DFT results

| formula | symmetry | system | theory | remark | result | measured |
|---|---|---|---|---|---|---|
| tetragonal Bi4 Hf5 | #87 | (001) in-plane biaxial strain of +1.6% | r2SCAN | - | electronic DOS in a window of about ±0.2 eV centered on the Fermi energy 0.843 states/eV per atom; direction-averaged in-plane stress σip (positive for tension) 1.519 GPa | - |
| tetragonal P2 Pb1 Pd7 | #139 | (001) in-plane biaxial strain of +2.4% | LDA | doubtful | electronic DOS in a window of about ±0.2 eV centered on the Fermi energy 0.521 states/eV per atom | - |
| trigonal Bi1 La3 Se2 | #164 | P = 1.5 GPa | r2SCAN | - | electronic DOS in a window of about ±0.2 eV centered on the Fermi energy 0.467 states/eV per atom | - |
| monoclinic Al2 Au2 Ba1 | #12 | P = 0.5 GPa | r2SCAN | - | electronic DOS in a window of about ±0.2 eV centered on the Fermi energy 0.579 states/eV per atom; enthalpy relative to the P4/nmm phase 64.48 meV/atom | - |
| trigonal Co1 Ir1 Ru4 | #156 | [11-20] axis strained uniaxially by -1.6% | LDA | - | electronic DOS in a window of about ±0.2 eV centered on the Fermi energy 0.901 states/eV per atom; spin polarisation of the electronic states near the Fermi level -2.94 %; largest on-site spin moment 1.089 μ_B | - |
| rhombohedral Cu1 La2 O6 Pd1 | #148 | +3% biaxial strain parallel to (0001), zero out-of-plane strain | r2SCAN | - | electronic DOS in a window of about ±0.2 eV centered on the Fermi energy 0.476 states/eV per atom; strain energy per atom 25.31 meV/atom; direction-averaged in-plane stress σip (positive for tension) 10.68 GPa | - |
| ZrPt2S2Se4 | P3m1 | - | rev-vdW-DF2 | - | electronic DOS in a window of about ±0.2 eV centered on the Fermi energy 0.115 states/eV per atom | - |
| trigonal Pd3 S1 Se4 Te1 | #156 | (0001) in-plane biaxial strain of +0.5% | r2SCAN-L | - | electronic DOS in a window of about ±0.2 eV centered on the Fermi energy 0.436 states/eV per atom | - |
| Ni4AgAl5 | P4/mmm | - | PBEsol | doubtful | electronic DOS in a window of about ±0.2 eV centered on the Fermi energy 0.371 states/eV per atom | - |
| TaZnAl2 | P4/mmm | - | WC | - | electronic DOS in a window of about ±0.2 eV centered on the Fermi energy 0.446 states/eV per atom; average vF 5.982 10⁵ m/s | - |
| Ti2N2Se | P63/mmc | - | r2SCAN | - | electronic DOS in a window of about ±0.2 eV centered on the Fermi energy 0.078 states/eV per atom; G_Hill 65.87 GPa; Young's modulus E in the Hill approximation 174.5 GPa; single-crystal elastic constant C11 264.4 GPa; single-crystal elastic constant C12 147.2 GPa; single-crystal elastic constant C13 105.4 GPa | - |
| triclinic Cs1 Hg1 | #2 | - | PBEsol | - | electronic DOS in a window of about ±0.2 eV centered on the Fermi energy 0.707 states/eV per atom; G_Hill 3.07 GPa; Young's modulus E in the Hill approximation 8.07 GPa; Voigt-Reuss-Hill Poisson ratio ν_VRH 0.314; longitudinal acoustic velocity (polycrystalline average) 1.368 km/s; transverse wave speed cT in a polycrystalline solid 0.713 km/s | - |
| tetragonal Al1 Cu1 Zr2 | #123 | - | HSE06 | - | electronic DOS in a window of about ±0.2 eV centered on the Fermi energy 0.404 states/eV per atom; average vF 5.866 10⁵ m/s | - |
| tetragonal Mo1 Ni4 | #87 | (110) in-plane biaxial strain of +2% | WC | - | electronic DOS in a window of about ±0.2 eV centered on the Fermi energy 1.078 states/eV per atom | - |
| trigonal Cu1 N2 Zr1 | #156 | - | HSE06 | - | electronic DOS in a window of about ±0.2 eV centered on the Fermi energy 0.652 states/eV per atom; average vF 3.110 10⁵ m/s; G_Hill 42.87 GPa; Young's modulus E in the Hill approximation 119.4 GPa; single-crystal elastic constant C11 269.2 GPa; single-crystal elastic constant C12 212.4 GPa | - |
| trigonal Bi2 In4 N1 P1 | #156 | - | TASK | - | electronic DOS in a window of about ±0.2 eV centered on the Fermi energy 0.354 states/eV per atom | - |
| tetragonal Ge1 Hg4 S1 Te4 | #107 | - | optB88-vdW | - | electronic DOS in a window of about ±0.2 eV centered on the Fermi energy 0.375 states/eV per atom | - |
| tetragonal Ca1 Co4 O4 Sr1 | #97 | - | r2SCAN | - | electronic DOS in a window of about ±0.2 eV centered on the Fermi energy 0.522 states/eV per atom; spin polarisation of the electronic states near the Fermi level -92.63 %; largest on-site spin moment 1.859 μ_B | - |
| Pd5In | C2/m | on the lattice of Pd5Ag | rMS-RPBEl | - | electronic DOS in a window of about ±0.2 eV centered on the Fermi energy 0.884 states/eV per atom | - |
| monoclinic Mn1 Te4 Ti1 | #12 | P = 8 GPa | r2SCAN+rVV10 | - | electronic DOS in a window of about ±0.2 eV centered on the Fermi energy 0.382 states/eV per atom; spin polarisation of the electronic states near the Fermi level 47.02 %; largest on-site spin moment 3.511 μ_B | - |
| trigonal Cu2 Ga2 Sn1 | #164 | lattice parameters set to Rh2Ga2Sn values | SG4 | - | electronic DOS in a window of about ±0.2 eV centered on the Fermi energy 0.343 states/eV per atom | - |
| TaFeCo4 | F-43m | on the lattice of HfFeCo4 | r2SCAN | - | electronic DOS in a window of about ±0.2 eV centered on the Fermi energy 0.943 states/eV per atom; spin polarisation of the electronic states near the Fermi level -59.69 %; largest on-site spin moment 3.063 μ_B | - |
| tetragonal Ba1 Mn1 Ni1 P2 | #119 | - | LAK | - | electronic DOS in a window of about ±0.2 eV centered on the Fermi energy 0.372 states/eV per atom | - |
| orthorhombic Al2 Fe1 Mn3 V2 | #69 | - | optPBE-vdW | doubtful | electronic DOS in a window of about ±0.2 eV centered on the Fermi energy 0.739 states/eV per atom; spin polarisation of the electronic states near the Fermi level -82.03 %; largest on-site spin moment 1.343 μ_B | - |
| tetragonal Ti1 W4 | #87 | - | HISS | - | electronic DOS in a window of about ±0.2 eV centered on the Fermi energy 0.453 states/eV per atom | - |
| B20 MnSi | P213 | +1% biaxial strain in the (110) plane | AM05 | - | electronic DOS in a window of about ±0.2 eV centered on the Fermi energy 0.724 states/eV per atom; spin polarisation of the electronic states near the Fermi level -35.69 %; largest on-site spin moment 0.984 μ_B | unstrained MnSi (B20, P213): ordered moment 0.4 μB (for Mn, approximate, low-temperature helical phase) |
| cubic Ir7 Sn1 | #225 | [110] axis strained uniaxially by +2.4% | MVS | - | electronic DOS in a window of about ±0.2 eV centered on the Fermi energy 0.666 states/eV per atom | - |
| tetragonal Ca1 Pd1 Sn6 | #123 | - | AM05 | - | electronic DOS in a window of about ±0.2 eV centered on the Fermi energy 0.502 states/eV per atom | - |
| alpha-CW2 | #164 | - | r2SCAN+SOC | - | electronic DOS in a window of about ±0.2 eV centered on the Fermi energy 0.458 states/eV per atom | - |
| tetragonal Al4 Ge2 Ni1 Y2 | #139 | (110) in-plane biaxial strain of -1.2% | r2SCAN | doubtful | electronic DOS in a window of about ±0.2 eV centered on the Fermi energy 0.331 states/eV per atom | - |
| tetragonal Al5 Mn2 Mo1 | #139 | - | PBEsol | - | electronic DOS in a window of about ±0.2 eV centered on the Fermi energy 0.600 states/eV per atom; spin polarisation of the electronic states near the Fermi level -8.53 %; largest on-site spin moment 2.078 μ_B | - |
| orthorhombic O1 Pb1 Zr3 | #63 | - | OFR2 | - | electronic DOS in a window of about ±0.2 eV centered on the Fermi energy 0.729 states/eV per atom | - |